the reaction Ni(CH2CHCH2)* + H* → Ni* + CH3CHCH2* on Ni-terminated δ-Ni2Si(100) (axes b < a < c) was studied in r2SCAN+rVV10//rev-vdW-DF2 (remark: this method puts whole depositions too far uphill), where its ΔE_rxn (species adsorbed separately) equals 0.00 eV. Within RPBE//r2SCAN+rVV10, the reaction Cu(py)* + 2 Cl* → Cu vacancy + CuCl2(py)(g) (py = pyridine) at a top Cu atom (originally bonded to 4 Cl) on CuCl2(001) (1.67 nm² cell) (remark: not checked against measurements; a lower magnetic state may exist; a state may be metastable; its electronic state is in doubt) is found to have an energy to desorb the etch product of 0.12 eV. Within ωB97M-V//ωB97X-D3(BJ), gaseous InMe3(C2H4) (name: (ethylene)trimethylindium) is found to have an energy change of the cation on relaxation from the neutral geometry of -1.05 eV. splitting of chemisorbed SiHF into adsorbed SiF and a hydrogen adatom on Si-terminated Mo₃Si(110) was studied in RPBE//rev-vdW-DF2 (remark: the top lies below the separated reactants or products), where its forward barrier Ea,fwd, referenced to the adsorbed reactant equals 0.20 eV. SiH(NMe2)3 adsorbed on AlN(0001), with NH2 on three in four of the top Al atoms and NH3 on the rest (1.00 intact molecules per nm²) was studied in RPBE-D3//r2SCAN+rVV10 (remark: not checked against measurements; the slab has an unscreened polarization field), where its electronic adsorption energy ΔE_ads, exothermic negative equals -0.63 eV. Within B3LYP-D4/C-PCM, the Si–O bond-breaking reaction SiF₃-OGe(OH)₃ + F⁻ in water (SiGe oxide cluster model) (1 M etchant, 3 more waters treated explicitly, associative channel) (remark: this method missed its lab check) is found to have an increase in Gibbs energy at 25 °C across the pair of points setting the barrier in ωB97M-V of 41.0 kJ mol⁻¹. An O atom (neighbours Ga at 1.81 Å (which has 4 O), Zn at 1.96 Å (4 O), Zn at 1.96 Å (4 O); 2.81 Å from the defect) at an O vacancy (charge 0; the missing O was bonded to 1 In, 1 Ga and 2 Zn; nearest metals In at 1.7 Å, Ga at 1.7 Å, Zn at 2.4 Å, Zn at 2.8 Å and In at 3.6 Å) in amorphous InGaZnO4 (1 eV broadening, energy scale calibrated to ZnO's measured peak) was studied in r2SCAN with half a core hole (remark: not checked against measurements; a learned potential made the glass), where its O K-edge XAS peak cross-section (1st of 3 peaks) equals 0.94 Mb, its peak absorption cross section at the oxygen K edge (2nd peak out of 3) equals 0.96 Mb and its σ_peak (O K-edge XAS, peak 3 of 3) equals 0.57 Mb. Within ωB97M-V/SMD//B3LYP-D4, the aqueous GeH₂(GeH₃)–H + H2O reaction (Ge–H cleavage, germanium cluster model) (extra explicit H2O: 3, medium: pure water, mechanism: direct with no adduct) (remark: this method missed its lab check; ωB97M-V's barriers for Ge and SiGe are far above those from measured etch rates) is found to have a gas-phase ΔEel part of the activation Gibbs energy at 25 °C of 186.5 kJ mol⁻¹, an implicit solvation term in ΔG‡ (25 °C) of -35.1 kJ mol⁻¹, a zero-point energy contribution to the Gibbs free energy of activation at 25 °C of -6.2 kJ mol⁻¹, a finite-temperature enthalpy correction to the Gibbs free energy barrier (without ZPVE) at 25 °C of -2.8 kJ mol⁻¹ and a −TΔS contribution to ΔG‡ at 25 °C of 46.9 kJ mol⁻¹. Within transition-state theory with Eckart tunneling on ωB97M-V//ωB97X-D3(BJ), the gas-phase abstraction Ru(EtCp)2 + H → Ru(cyclo[C(CHCH3)CHCHCHCH])(EtCp) + H2 (remark: not checked against measurements) is found to have a base-10 logarithm of the high-pressure-limit probability of reaction per collision at 100 °C of -5.4, a base-10 logarithm of the high-pressure-limit probability of reaction per collision at 200 °C of -4.8, a base-10 logarithm of the high-pressure-limit probability of reaction per collision at 300 °C of -4.3 and a base-10 logarithm of the high-pressure-limit probability of reaction per collision at 400 °C of -3.9. Within scalar-relativistic PBE0, a free pair of neutral scandium and thallium atoms (lowest state found, E(AB) − E(A) − E(B)) (remark: not checked against measurements; lacks spin-orbit coupling, which matters here) is found to have an energy relative to the separated atoms at R = 1.6 Å of 18.18 eV, an energy relative to the separated atoms at R = 1.8 Å of 8.435 eV, an energy relative to the separated atoms at R = 2 Å of 3.631 eV, an energy relative to the separated atoms at R = 2.2 Å of 1.087 eV, an energy relative to the separated atoms at R = 2.4 Å of -0.234 eV and an energy relative to the separated atoms at R = 2.6 Å of -0.827 eV. Within LDA on r2SCAN+rVV10 geometries, the 180° domain wall on (100) in tetragonal BaTiO3 (at -1% biaxial strain across the polar axis) (remark: not checked against measurements; may not be converged with the cell's length) is found to have an energy barrier for domain-wall motion by one step, per unit area of 70.3 mJ/m². Within PBEsol, ZnNi₄Zr (space group F4̄3m) (r2SCAN-optimized geometry) is found to have a specific Sharvin conductance, (001) plane of 0.428 ×10¹⁵ S/m², a specific Sharvin conductance, (110) plane of 0.442 ×10¹⁵ S/m² and a specific Sharvin conductance, (111) plane of 0.447 ×10¹⁵ S/m².